Experimentally, GaAs0.5Sb0.5 (alloy, F-43m) has a band gap of 0.81 eV.
Q: What does PBEsol+D3(BJ) give for Ga2AsSb (Aem2) (remark: doubtful: the gap is so narrow that the bands may be crossed or inverted)?
A: The calculated energy gap is 0.05 eV.

Q: What does revPBE0 give for trigonal Al4In2As3P3 (#156) (biaxial ε∥ = +1.5%, (0001) plane)?
A: The calculated energy gap is 2.35 eV.

Task: estimate the rMS-RPBEl result for B2 yttrium arsenide.
Answer: calculated energy gap 0.00 eV

Task: estimate the HSE06 hybrid DFT result for orthorhombic Ga7N3As3Sb (#44) (uniaxial strain ∥ [100]: +2%).
Answer: calculated energy gap 0.00 eV

Task: estimate the HSE06 hybrid DFT result for rhombohedral Cr2SrKRbO8 (#160) (biaxial ε∥ = +3%, (0001) plane).
Answer: calculated energy gap 4.49 eV

Q: What does r2SCAN meta-GGA give for NbWCoAl6 (P2)?
A: The calculated energy gap is 0.00 eV.

Q: What does HSE06 hybrid DFT give for monoclinic SnZnPb2Te4 (#10) (with the lattice vectors of Pb2CdSnTe4)?
A: The calculated energy gap is 0.00 eV.

Task: estimate the DD-PBE0 result for triclinic C3H7PO2 (#2) (P = 2 GPa).
Answer: calculated energy gap 7.09 eV